DFT results

We ran DFT (LDA) on AsP₃Te₆ (Cm, no. 8) (remark: doubtful: it includes the strain energy of another functional's geometry) and found that its mixing enthalpy with respect to C2/m As₂Te₃ and C2/m P₂Te₃ is -1.721 meV/atom.